Simulation summary

crystal	case	functional	remark	log10 of the equilibrium fractional coverage by the intact molecule, ignoring reactions (250 °C)
methylated amorphous SiO2 (a model of SiOCH), with 2.8 Si-CH3 and 1.4 OH per nm²	(2,4-dimethylpentadienyl)(ethylcyclopentadienyl)ruthenium adsorbed on a full inhibitor layer of bis(dimethylamino)dimethylsilane (bound by SiMe2(NMe2)2 + H* → SiC4H12N* + C2H7N; 0.7 per nm²), 1.45 nm² cell, gas at 10 Pa	transition-state theory on ωB97M-V//r2SCAN+rVV10	not checked against measurements; one patch of a glass that a learned potential made; the slab may have a lower form; with estimated vibrations	-7.7